Ir1 Mn1 Ti4 [#123] / r²SCAN / formation energy: -0.39 eV/atom
Nb1 Se2 Te1 [#10] / r²SCAN+rVV10 / ε_2 at 3 eV excluding the intraband (Drude) term: 5.6 / ε_2 at 5 eV excluding the intraband (Drude) term: 7.7
InSe3 [P1] / r²SCAN+rVV10 / mean In Bader volume: 20.5 Å^3 / mean Se Bader volume: 31.7 Å^3
In9 Mg2 Sr3 [#71] / r²SCAN / magnesium electric field gradient (V_zz): 0.30 ×10²¹ V/m² / EFG asymmetry parameter η at the Mg site: 0.47 / absolute value of eQV_zz/h at the magnesium nucleus: 1.46 MHz / highest zero-field quadrupole resonance frequency of the Mg nuclei: 0.422 MHz
Ca4 N1 Sb1 Te1 [#63] / r²SCAN+rVV10 / calculated direct band gap: 1.31 eV / bandgap calculated with spin–orbit coupling (SOC): 0.85 eV
Ga2 La5 [#72] / r²SCAN / real part of the relative permittivity at 633 nm: -8.0 / ε_2 at 633 nm: 27
Ge1 Rh1 Ru1 Zn1 [#216] / r²SCAN / formation energy: -0.38 eV/atom
Ac2 Al1 Cu1 O6 [#123] / r²SCAN / magnitude of the Cu spin magnetic moment with spin-orbit coupling: 0.78 Bohr magnetons
O6 Sc2 V1 Zn1 [#1] / r²SCAN+U / electron effective mass m_e* at 5° to [10−1]: 3.2 m₀ / electron effective mass m_e* at 15° to [1−11]: 4.0 m₀ / electron effective mass m_e* at 18° to [111]: 6.1 m₀
C12H12CdN12 [P-1] / r²SCAN+rVV10 / convex hull distance ΔE_hull: 231 meV atom⁻¹ / E_coh per atom: 4.81 eV/atom / volumetric mass density: 1.80 g/cm3
Cd1 Rb2 Se4 Sn1 [#121] / r²SCAN + spin-orbit coupling / valence-band spin splitting: 0.00 meV / spin splitting of the conduction band: 0.00 meV
As1 F1 S5 [#1] / r²SCAN+rVV10 / formation energy: -0.38 eV/atom
Be2 F8 Rb1 V1 [#148] / r²SCAN+U / depth of the other spin channel's band edge below the valence band maximum: 2.34 eV / opposite-spin conduction band edge above the CBM: 1.28 eV
B2 Fe1 Ru5 Sc2 [#127] / r²SCAN / net magnetization: 0.00 μB/atom
Cl8 K3 Na3 V1 [#166] / r²SCAN+U+rVV10 / ab-plane hole mass: 31 m₀ / hole eff. mass (c direction): 36 m₀
melanothallite (Cu2OCl2) / r²SCAN / conduction-band effective mass: 12.00 m₀
Ca1 Ga4 Ir1 [#51], 193Ir Mössbauer resonance / r²SCAN / Ir IS vs. Ir metal: 0.23 mm/s
Ga1 Ge1 La1 Sr1 [#38] / r²SCAN / mean Sr Bader volume: 21.0 Å^3 / mean La Bader volume: 27.6 Å^3 / mean Ga Bader volume: 31.9 Å^3 / mean Ge Bader volume: 33.3 Å^3
CaRu2Ge2 [I4/mmm] / r²SCAN / Ru 4d electron count per atom (filled states): 7.6 / Ru 4d-band center vs. E_F (occupied states): -2.09 eV / Ge 4s electron count per atom (filled states): 1.4 / Ge 4s-band center vs. E_F (occupied states): -9.13 eV / Ge 4p electron count per atom (filled states): 2.9 / Ge 4p-band center vs. E_F (occupied states): -3.33 eV
clinopyroxene CaNiGe2O6 / r²SCAN+U / O 2p electron count per atom (filled states): 5.1 / mean energy of the filled oxygen 2p states measured from the valence band edge: -2.92 eV
C4H8Cl2O2Sn [#14] / HSE06 / calculated direct band gap: 6.35 eV / bandgap calculated with spin–orbit coupling (SOC): 6.35 eV / calculated minimum direct band gap with spin-orbit coupling: 6.35 eV
Al4 Au3 La2 Rh1 [#115] / r²SCAN / real part of the relative permittivity at 633 nm: -3.4 / ε_2 at 633 nm: 13
Fe1 Nb4 Te4 [#55] / r²SCAN+rVV10 / mean Fe Bader volume: 14.0 Å^3 / mean Nb Bader volume: 15.5 Å^3 / mean Te Bader volume: 39.5 Å^3
Ba1 Ge2 Ru2 [#139] / r²SCAN / atomic volume: 21.3 Å3/atom